DFT results

| Formula | Space group | Functional | Electron effective mass [m_e] |
|---|---|---|---|
| BaMn(PO$_4$)$_2$ | P$\bar{3}$, No. 147 | r2SCAN+U | 26.00 |
| LiAg$_2$PdBr$_6$ (lithium silver palladium bromide) | P1, No. 1 | r2SCAN+rVV10 | 1.90 |
| Cs$_3$TlCa$_2$Cl$_9$ (cesium thallium calcium chloride) | P$\bar{3}$m1, No. 164 | r2SCAN+rVV10 | 8.40 |
| LuSeBr | Pmmn, No. 59 | r2SCAN+rVV10 | 0.74 |
| CsK2PdF5 | P4/mbm | r2SCAN | 23.00 |
| Tl$_2$DyHoSe$_4$ (thallium dysprosium holmium selenide) | P2/m, No. 10 | r2SCAN+rVV10 | 0.80 |
| CaTiSiO5 | C2/c | r2SCAN | 2.00 |
| K$_3$Mn$_2$GeCl$_9$ | P$\bar{3}$m1, No. 164 | r2SCAN+U+rVV10 | 0.65 |
| InTiF$_4$ (indium titanium fluoride) | C2/c, No. 15 | r2SCAN+U | 15.00 |
| RbNa$_2$VCl$_6$ (rubidium sodium vanadium chloride) | R3, No. 146 | r2SCAN+U+rVV10 | 11.00 |
| C$_{14}$H$_{10}$BrN$_3$ | Cc, No. 9 | r2SCAN+rVV10 | 6.70 |
| Tl$_2$AgAsCl$_6$ | I4/m, No. 87 | r2SCAN+rVV10 | 0.50 |
| Li$_2$Mg[B$_6$O$_7$(OH)$_6$]$_2$·2H$_2$O | P$\bar{1}$, No. 2 | r2SCAN+rVV10 | 0.60 |
| C$_{32}$H$_{36}$AsClNO$_4$Rh | P1, No. 1 | r2SCAN+rVV10 | 13.00 |
| RaP3 | C2/m | r2SCAN+rVV10 | 0.48 |
| C$_4$H$_8$N$_2$O$_2$S | P$\bar{1}$, No. 2 | r2SCAN+rVV10 | 4.60 |
| PbYSbI$_2$ | P3m1, No. 156 | r2SCAN+rVV10 | 0.74 |
| VBO4 | I-4 | r2SCAN | 5.20 |
| Ba(NH$_3$)$_2$Se$_2$ | P$\bar{1}$, No. 2 | r2SCAN+rVV10 | 0.70 |
| C$_2$H$_7$O$_2$N$_3$ | P$\bar{1}$, No. 2 | r2SCAN+rVV10 | 3.50 |
| C$_{14}$H$_{15}$Cl$_2$N$_3$Zn | P$\bar{1}$, No. 2 | r2SCAN+rVV10 | 7.30 |
| C$_{15}$H$_{17}$N$_3$OS | P$\bar{1}$, No. 2 | r2SCAN+rVV10 | 5.60 |
| SrSn3S4 | Pm | r2SCAN+rVV10 | 0.33 |
| Li$_2$AgCuS$_2$ (lithium silver copper sulfide) | Ibam, No. 72 | r2SCAN | 0.50 |